Simulation summary

r2SCAN+U predicts that rhombohedral ZnSn2VO6 (R3, #146) has a density of 6.44 g/cm^3, a decomposition energy ΔE_d (compound minus competing phases) of 122 meV per atom and a D(E_F) of 0.08 per eV per atom. r2SCAN gives monoclinic Ti3Ag2Ge3 (P21/m, #11) a density of 7.29 g/cm^3, a decomposition energy ΔE_d (compound minus competing phases) of 82 meV per atom, a cohesion energy of 4.34 eV atom⁻¹ and a D(E_F) of 0.31 per eV per atom. r2SCAN gives NiAl2 (Fm-3m) a density of 4.18 g/cm^3, a decomposition energy ΔE_d (compound minus competing phases) of 91 meV per atom, a cohesion energy of 4.39 eV atom⁻¹ and a D(E_F) of 0.42 per eV per atom. r2SCAN+U gives Fe3GaO6 (C2/m) a density of 5.10 g/cm^3 and a decomposition energy ΔE_d (compound minus competing phases) of 65 meV per atom. r2SCAN gives tetragonal BeH(BH4) (I-4, #82) a density of 0.61 g/cm^3, a decomposition energy ΔE_d (compound minus competing phases) of 22 meV per atom and a cohesion energy of 3.20 eV atom⁻¹. r2SCAN gives monoclinic MnCr5N3 (Cm, #8) a density of 6.29 g/cm^3, a cohesion energy of 4.33 eV atom⁻¹ and a D(E_F) of 0.411 per eV per atom. r2SCAN predicts that Cr2CoGa (P2/m) has a density of 7.66 g/cm^3, a decomposition energy ΔE_d (compound minus competing phases) of 21 meV per atom, a cohesion energy of 3.71 eV atom⁻¹ and a D(E_F) of 0.40 per eV per atom. r2SCAN gives tetragonal MoFe3Au3ZnSn (P4mm, #99) a density of 11.89 g/cm^3, a decomposition energy ΔE_d (compound minus competing phases) of 66 meV per atom, a cohesion energy of 3.87 eV atom⁻¹ and a D(E_F) of 0.46 per eV per atom. r2SCAN+rVV10 predicts that monoclinic Ge3Se4 (C2/m, #12) has a density of 4.65 g/cm^3, a decomposition energy ΔE_d (compound minus competing phases) of 122 meV per atom, a cohesion energy of 3.43 eV atom⁻¹ and a D(E_F) of 0.03 per eV per atom. r2SCAN+rVV10 gives orthorhombic PtCu2P2 (Pca21, #29) a density of 9.16 g/cm^3, a decomposition energy ΔE_d (compound minus competing phases) of 67 meV per atom, a cohesion energy of 4.71 eV atom⁻¹ and a D(E_F) of 0.21 per eV per atom. r2SCAN predicts that hexagonal WN2 (P-6m2, #187) has a density of 12.28 g/cm^3 and a decomposition energy ΔE_d (compound minus competing phases) of 110 meV per atom. Measurements on WN2 (phase not stated) find a density of 7.7 g/cm³ (298 K). r2SCAN predicts that trigonal Sc3Ru4Zn5 (P-3m1, #164) has a density of 7.90 g/cm^3, a decomposition energy ΔE_d (compound minus competing phases) of 129 meV per atom, a cohesion energy of 4.01 eV atom⁻¹ and a D(E_F) of 0.72 per eV per atom. r2SCAN predicts that rhombohedral ThVN3 (R3c, #161) has a density of 9.07 g/cm^3, a decomposition energy ΔE_d (compound minus competing phases) of 5 meV per atom and a cohesion energy of 6.48 eV atom⁻¹. r2SCAN+rVV10 gives monoclinic P12O25 (P21/m, #11) a density of 2.92 g/cm^3, a decomposition energy ΔE_d (compound minus competing phases) of 10 meV per atom and a cohesion energy of 5.11 eV atom⁻¹. r2SCAN predicts that triclinic Ti2CrSn4 (P-1, #2) (spin polarization neglected) has a density of 7.21 g/cm^3, a cohesion energy of 3.78 eV atom⁻¹ and a D(E_F) of 0.634 per eV per atom. r2SCAN+rVV10 gives Li3Nd3Sb4 (I-43d) a density of 6.50 g/cm^3 and a decomposition energy ΔE_d (compound minus competing phases) of 220 meV per atom. r2SCAN+rVV10 predicts that Sb2Po2Te (C2/m) has a density of 7.59 g/cm^3, a decomposition energy ΔE_d (compound minus competing phases) of 16 meV per atom and a cohesion energy of 2.65 eV atom⁻¹. r2SCAN+U gives hexagonal HfVO3 (P63/mmc, #194) a density of 7.37 g/cm^3, a decomposition energy ΔE_d (compound minus competing phases) of 374 meV per atom and a D(E_F) of 0.41 per eV per atom. r2SCAN gives LaAgRuO4 (P21/c) a density of 7.19 g/cm^3, a decomposition energy ΔE_d (compound minus competing phases) of 71 meV per atom, a cohesion energy of 5.37 eV atom⁻¹ and a D(E_F) of 0.18 per eV per atom. r2SCAN predicts that Y4O5 (P2) has a density of 4.79 g/cm^3, a decomposition energy ΔE_d (compound minus competing phases) of 51 meV per atom and a cohesion energy of 6.94 eV atom⁻¹. r2SCAN+rVV10 gives PdC (P21/m) (no spin) a density of 8.42 g/cm^3, a cohesion energy of 6.00 eV atom⁻¹ and a D(E_F) of 0.859 per eV per atom. r2SCAN predicts that monoclinic ZrAu2Al2 (C2/m, #12) has a density of 10.24 g/cm^3, a decomposition energy ΔE_d (compound minus competing phases) of 1 meV per atom, a cohesion energy of 4.54 eV atom⁻¹ and a D(E_F) of 0.33 per eV per atom. r2SCAN+U gives CaMnTiN3 (C2/m) a density of 4.34 g/cm^3 and a decomposition energy ΔE_d (compound minus competing phases) of 9 meV per atom. r2SCAN gives cubic Cs2AgErBr6 (Fm-3m, #225) a density of 4.81 g/cm^3 and a decomposition energy ΔE_d (compound minus competing phases) of -6 meV per atom.